Simulation summary

r²SCAN predicts that orthorhombic PtRhTa₂ [Cmmm] has a Ta 5d electron count per atom (filled states) of 4.0, an occupied Ta 5d band centre relative to EF of -2.65 eV, a Rh 4d electron count per atom (filled states) of 8.2, an occupied Rh 4d band centre relative to EF of -3.00 eV, a Pt 5d electron count per atom (filled states) of 8.8 and an occupied Pt 5d band centre relative to EF of -4.46 eV.

r²SCAN predicts that monoclinic Zn₃RhY [P2₁/m] has an Y 4d electron count per atom (filled states) of 2.5, an occupied Y 4d band centre relative to EF of -2.41 eV, a Rh 4d electron count per atom (filled states) of 8.7, an occupied Rh 4d band centre relative to EF of -2.21 eV, a Zn 3d electron count per atom (filled states) of 10 and an occupied Zn 3d band centre relative to EF of -7.41 eV.

r²SCAN gives orthorhombic Cr₂ThB₆ [Immm] a Th 6d electron count per atom (filled states) of 2.4, an occupied Th 6d band centre relative to EF of -4.29 eV, a Th 5f electron count per atom (filled states) of 0.8, an occupied Th 5f band centre relative to EF of -1.88 eV, a Cr 3d electron count per atom (filled states) of 5.1 and an occupied Cr 3d band centre relative to EF of -2.72 eV.

r2SCAN+rVV10 predicts that monoclinic CsHS₃ [P2₁] has a Cs 5p electron count per atom (filled states) of 6.0, a centre of gravity of the occupied Cs 5p states with respect to the top of the valence band of -8.04 eV, a H 1s electron count per atom (filled states) of 0.6, a centre of gravity of the occupied H 1s states with respect to the top of the valence band of -6.32 eV, a S 3p electron count per atom (filled states) of 4.4 and a centre of gravity of the occupied S 3p states with respect to the top of the valence band of -3.29 eV.

r²SCAN predicts that orthorhombic BiCu₅La₁₂ [Immm] has a La 5d electron count per atom (filled states) of 2.3, an occupied La 5d band centre relative to EF of -1.33 eV, a La 4f electron count per atom (filled states) of 0.1, an occupied La 4f band centre relative to EF of -1.20 eV, a Cu 3d electron count per atom (filled states) of 9.6 and an occupied Cu 3d band centre relative to EF of -3.31 eV.

r²SCAN gives monoclinic RuMgLaSrO₆ [Pc] a La 5d electron count per atom (filled states) of 1.2, a centre of gravity of the occupied La 5d states with respect to the top of the valence band of -3.11 eV, a La 4f electron count per atom (filled states) of 0.2, a centre of gravity of the occupied La 4f states with respect to the top of the valence band of -2.17 eV, a Ru 4d electron count per atom (filled states) of 5.5 and a centre of gravity of the occupied Ru 4d states with respect to the top of the valence band of -4.17 eV.

r2SCAN+rVV10 predicts that CsGeClF2 [P21/m] has a Cs 5p electron count per atom (filled states) of 6.0, a centre of gravity of the occupied Cs 5p states with respect to the top of the valence band of -6.77 eV, a Ge 4s electron count per atom (filled states) of 1.6, a centre of gravity of the occupied Ge 4s states with respect to the top of the valence band of -4.66 eV, a Ge 4p electron count per atom (filled states) of 1.2 and a centre of gravity of the occupied Ge 4p states with respect to the top of the valence band of -3.23 eV.

r²SCAN gives Zr3IrCu2Al3 [P-62m] a Zr 4d electron count per atom (filled states) of 3.1, an occupied Zr 4d band centre relative to EF of -1.89 eV, an Ir 5d electron count per atom (filled states) of 8.1, an occupied Ir 5d band centre relative to EF of -3.20 eV, a Cu 3d electron count per atom (filled states) of 9.6 and an occupied Cu 3d band centre relative to EF of -3.43 eV.